Calculated properties

| Formula | Space group | Case | Theory | Remark | Result |
|---|---|---|---|---|---|
| orthorhombic Sb$_4$Sc$_5$Se | Immm | neutral Sb self-interstitial (Sb$_{\mathrm{i}}$), supercell size: 30 atoms | DFT-PBEsol | - | density of states N(E) averaged over approximately E$_F$ ± 0.4 eV 0.327 states/eV per atom |
| orthorhombic AgPt | Pmmn | Ag-site Au (Au$_{\mathrm{Ag}}$), on 1 of 16 sublattice sites | DFT-HSE06 | doubtful: it includes the strain energy of another functional's geometry | energy of substitution 0.09 eV |
| monoclinic Ba$_2$O$_5$Y$_2$ | C2/m | (010) surface, d$_{slab}$ = 6.4 Å | DFT-PBEsol | - | E$_{vac}$ − E$_{CBM}$ 1.22 eV |
| monoclinic CuO$_8$P$_2$Sr$_2$ | C2/m | (001) surface, d$_{slab}$ = 6.3 Å | DFT-HSE06 | not the ground state | average nearest-neighbor distance 1.704 angstrom; z$_{max}$ − z$_{min}$ of the slab's atomic positions 4.479 angstrom; minimum interatomic distance 1.503 angstrom |